DFT results

We ran r2SCAN meta-GGA on Sc2O [P4_2/mnm, No. 136] and found that its bulk modulus is 120 GPa.
When a (211)-oriented surface of Ba4Sn3SbO12 [Im-3m, No. 229] is calculated with DFT (PBEsol), the surface energy is 1.06 J/m2.
We ran an optimally tuned hybrid with spin-orbit coupling on W2Si3O12 [Pbcn, No. 60] and found that its calculated band gap is 5.41 eV.
When Sn5O6 [P2_1/c, No. 14] is calculated with HSE06+D3, the calculated least direct gap is 2.02 eV, the density is 6.29 g/cm³ and the energy above competing phases is 53 meV/atom.
When K4(O2)F2 [C2/m, No. 12] is calculated with r2SCAN+rVV10, the net moment is 0.00 μB/atom.
When Sr2MgH4F2 [I4/mmm, No. 139] is calculated with a fit to the RPA's screening (on r2SCAN's bands), the inverse range of the screening is 1.25 Å⁻¹.
When a (001)-oriented surface of TaNiOs [Pnma, No. 62] (ISPIN = 1) is calculated with r2SCAN meta-GGA, the work function is 3.85 eV.
We ran r2SCAN meta-GGA on CsPt9CuSiAs2 [Amm2, No. 38] and found that its resistivity at 300 K of a square wire 8 nm wide in r2SCAN is 35.5 μΩ cm.
We ran derived from HSE06 and from r2SCAN's bands fitted to HSE06's (with spin-orbit coupling) on ZnGeN2 [I-42d] (temperature: 300, bands: hse06, carriers: holes, doping: 19) and found that its calculated band gap with spin-orbit coupling is 3.00 eV. Experiment gives ZnGeN2 (Pna21) a band gap of 3.2 eV.
We ran r2SCAN's bands fitted to HSE06's (with spin-orbit coupling) on Bi6TeO12 [R-3, No. 148] (temperature: 900, bands: hse06, carriers: electrons, doping: 19) and found that its band gap of the bands used, in HSE06 with spin-orbit coupling is 3.35 eV.
We ran r2SCAN+rVV10 on SnGe4Te5 [R3m] and found that its volume is 28.1 Å³/atom.
When a (100)-oriented surface of LiW2O4Br5 [P-1, No. 2] is calculated with r2SCAN+rVV10, the surface energy is 0.10 J/m2.
We ran r2SCAN meta-GGA on Pt2Te [P6_3/mmc, No. 194] and found that its spin polarisation of the current, negative for the minority spin is 0.00 %, its lowest plasma frequency of any direction is 5.60 eV, its highest plasma frequency of any direction is 7.00 eV, its resistivity times mean free path is 10.8 10⁻¹⁶ Ω m², its resistivity times mean free path, along the best axis is 8.3 10⁻¹⁶ Ω m² and its resistivity times mean free path, along the worst axis is 12.6 10⁻¹⁶ Ω m².
When LiLuSn [F-43m, No. 216] is calculated with r2SCAN meta-GGA, the volume is 27.2 Å³/atom.
When Pt4SnS6 [R-3m, No. 166] is calculated with r2SCAN+rVV10, the volume is 24.0 Å³/atom.
We ran r2SCAN+rVV10 on 1T-vanadium(IV) selenide (remark: the magnetic order is undecided) and found that its largest atomic moment is 1.23 μB, its magnetisation is 0.20 T, its size of the spin polarisation at Fermi level is 83 % and its lead of parallel spins over the best other order is 3 meV per magnetic atom.
We ran r2SCAN meta-GGA on Si2C5 [Pna21] and found that its density is 1.69 g/cm³, its energy above competing phases is 1223 meV/atom and its cohesive energy is 5.72 eV/atom.
When AgRh2Ir3Sb4Te8 [P-3, No. 147] is calculated with r2SCAN+rVV10, the volume is 23.0 Å³/atom.
We ran r2SCAN+U on K2MnV2O7 [P-42_1m, No. 113] and found that its largest atomic moment is 4.01 μB, its magnetisation is 0.00 T and its lead of parallel spins over the best other order is -1 meV per magnetic atom.
We ran r2SCAN+rVV10 on MgSi(BO3)2 [R-3, No. 148] and found that its net moment is 0.00 μB/atom.
We ran r2SCAN meta-GGA on MgSc3CrZr3N8 [R-3m, No. 166] and found that its resistivity times mean free path is 19.6 10⁻¹⁶ Ω m², its resistivity times mean free path, along the best axis is 19.3 10⁻¹⁶ Ω m², its resistivity times mean free path, along the worst axis is 19.7 10⁻¹⁶ Ω m² and its spin polarisation of the current, negative for the minority spin is 0.00 %.
When a (101)-oriented surface of Cd4SiAs4 [P2_1, No. 4] is calculated with r2SCAN+rVV10, the ionization energy is 4.84 eV.
We ran r2SCAN meta-GGA on Ba2AgO4 [I4/mmm, No. 139] (spin-orbit: if heavy) and found that its logarithmic mean energy of the phonons that couple in r2SCAN, with any correction for spin-orbit coupling is 41.8 meV and its product of λ and the phonons' mean square energy in r2SCAN, with any correction for spin-orbit coupling is 516 meV².
We ran r2SCAN meta-GGA on Ag4Au2Bi [Cmcm, No. 63] and found that its root-mean-square Fermi velocity is 8.87 10⁵ m/s, its plasma frequency along a is 5.61 eV, its plasma frequency along b is 5.36 eV and its plasma frequency along c is 6.35 eV.